Simulation summary

Crystal  System  Theory  Remark  Result
Rh_W in the outermost atomic layer of W(100)  -  rev-vdW-DF2  a whole plane shifted sideways, so it may depend on the slab's size  height of Rh relative to the top atomic plane of the clean surface -0.10 Å; off-center displacement of Rh 0.27 Å; r(Rh–nearest W) 2.64 Å; Bader effective charge of Rh -0.70 e; maximal displacement magnitude among host atoms 0.47 Å
Rh in place of one Ti atom 1.1 Å below the Si/Ti-terminated Ti5Si3(0001) surface  -  rev-vdW-DF2  -  height of Rh relative to the top atomic plane of the clean surface -1.26 Å; off-center displacement of Rh 0.13 Å; r(Rh–nearest Si) 2.46 Å; r(Rh–nearest Ti) 2.57 Å; Bader effective charge of Rh -1.01 e; maximal displacement magnitude among host atoms 0.21 Å
Rh_Ta defect at a depth of 0.6 Å in N-terminated ε-TaN(10-11)  -  rev-vdW-DF2  -  height of Rh relative to the top atomic plane of the clean surface -0.73 Å; off-center displacement of Rh 0.56 Å; r(Rh–nearest N) 2.07 Å; r(Rh–nearest Ta) 2.55 Å; Bader effective charge of Rh -0.03 e; maximal displacement magnitude among host atoms 0.18 Å
Rh in place of one Al atom 2.8 Å below the Al-terminated RuAl(100) surface  -  rev-vdW-DF2  -  height of Rh relative to the top atomic plane of the clean surface -2.81 Å; off-center displacement of Rh 0.01 Å; r(Rh–nearest Ru) 2.60 Å; r(Rh–nearest Al) 2.79 Å; Bader effective charge of Rh -0.32 e; maximal displacement magnitude among host atoms 0.04 Å
Rh in place of one Ni atom 4.4 Å below the Ni-terminated δ-Ni2Si(100) surface  axes b < a < c  rev-vdW-DF2  -  height of Rh relative to the top atomic plane of the clean surface -4.35 Å; off-center displacement of Rh 0.07 Å; r(Rh–nearest Si) 2.38 Å; r(Rh–nearest Ni) 2.61 Å; Bader effective charge of Rh -0.66 e; maximal displacement magnitude among host atoms 0.16 Å